Computed values

LiCrV4O12 [C2/c] by r2SCAN+U → formation energy -2.34 eV per atom
C₆Nb₂Sb₂Ti₇ [C2/m] by r²SCAN → formation energy -0.82 eV per atom
AgGe₂Se₄Y [Fmm2] by r²SCAN → formation energy -0.77 eV per atom
Ba2Zr2O5 [P4/mmm] by r²SCAN → formation energy -3.23 eV per atom
ordered Mg₀.₇₅Zn₀.₂₅Te [P4̄3m] by r2SCAN+rVV10 → formation energy -0.89 eV per atom
Ge₅MoNb₄Sb₅ [P4/nmm] by r²SCAN → formation energy -0.29 eV per atom
Cs₃In₅Ni₃ [R3̄m] by r2SCAN+rVV10 → formation energy -0.19 eV per atom
AgO₄V [C2/c] by r2SCAN+U → formation energy -1.35 eV per atom
MnSe₁₆W₇ [P6̄m2] by r2SCAN+rVV10 → formation energy -0.56 eV per atom
NaO₆TaTe [P312] by HSE06 → formation energy -1.89 eV per atom
Hg₃N₄Ti₆ [P6₃/mmc] by PBEsol → formation energy -1.31 eV per atom
LiO₃Pa [C222₁] by r2SCAN+rVV10 → formation energy -3.36 eV per atom
Cs₄HfS₃Se [P4̄3n] by r2SCAN+rVV10 → formation energy -1.62 eV per atom
Sc4Zr7Pb2B20 [P-6m2] by PBEsol → formation energy -0.95 eV per atom
As₂CdMgSeSr₂ [P2/m] by r²SCAN → formation energy -1.38 eV per atom
AlCuMgRb₂Te₄ [C222] by r2SCAN+rVV10 → formation energy -0.89 eV per atom
PdTa₆Te [P2₁/m] by r²SCAN → formation energy -0.12 eV per atom
CrN₇Ni₂Th₄ [Immm] by r2SCAN+rVV10 → formation energy -1.39 eV per atom
perovskite LaO₃Y by r2SCAN+rVV10 → formation energy -3.82 eV per atom
Ni₈Si [I4/mmm] by r²SCAN → formation energy -0.17 eV per atom
Ag₁₄Ga₇In₆IrO₂₈ [P3̄] by r2SCANh → formation energy -1.24 eV per atom
Bi₂C₂Zr₃ [P3̄m1] by r²SCAN → formation energy -0.79 eV per atom
marcasite-type As₂Ru by HSE06 → formation energy -0.59 eV per atom
Ba₂K₂Na₄O₆Ra [P3̄m1] by r2SCAN+rVV10 → formation energy -1.87 eV per atom
Ba₂₆EuGe₁₂O₃ [I4/m] by r²SCAN → formation energy -0.92 eV per atom
AgFHI [Cmc2₁] by r2SCAN+rVV10 → formation energy -0.95 eV per atom
BrLi₄SbSr₂Te₂ [P3m1] by r2SCAN+rVV10 → formation energy -1.33 eV per atom
Fe3Al13 [R3c] by r²SCAN → formation energy -0.16 eV per atom
BaCdO₁₄Ta₃Tl₃ [R3̄m] by r2SCAN+rVV10 → formation energy -2.25 eV per atom
AlTa4Te4 [Pbam] by r2SCAN+rVV10 → formation energy -0.40 eV per atom
Cd₂Hf₅N₄ [P6₃/mmc] by r²SCAN → formation energy -1.41 eV per atom
Ga₅Hg₄KS₆Se₆ [P1] by r²SCAN → formation energy -0.65 eV per atom